DFT results

1. Cl12NiSc7(11-20) (space group R-3, No. 148), outermost layer Cl, subsurface Cl and Cl: DFT-r2SCAN outward relaxation of surface Cl atoms relative to the slab center -0.09 Å
2. Hg3CdSe4 (space group Pmn21), (110) surface, ending in HgSe over HgSe, HgSe and CdSe: r2SCAN+rVV10 outward relaxation of surface Se atoms relative to the slab center 0.11 Å, outward relaxation of surface Hg atoms relative to the slab center -0.55 Å
3. AlBa2LaTe5(100) (space group Cmc21, No. 36), outermost layer AlBa2LaTe5, subsurface AlBa2LaTe5: r2SCAN+rVV10 outward relaxation of surface La atoms relative to the slab center -0.19 Å, outward relaxation of surface Ba atoms relative to the slab center -0.22 Å, outward relaxation of surface Al atoms relative to the slab center -0.57 Å
4. C5Sc7(001) (space group C2/m, No. 12), outermost layer half a plane of C, subsurface Sc: DFT-r2SCAN outward relaxation of surface C atoms relative to the slab center -1.65 Å